DFT results

- Ba3NiRu2Ir3Sb2As4 (P1): HSE06 (remark: doubtful: it includes the strain energy of another functional's geometry) alloy formation enthalpy from the F222 parent compounds Ba3NiRu2Ir3As6 and Ba3NiRu2Ir3Sb6 13.05 meV atom⁻¹
- Ba3NiRu2Ir3Sb5As (P1, triclinic): HSE06 (remark: doubtful: it includes the strain energy of another functional's geometry) alloy formation enthalpy from the F222 parent compounds Ba3NiRu2Ir3As6 and Ba3NiRu2Ir3Sb6 4.825 meV atom⁻¹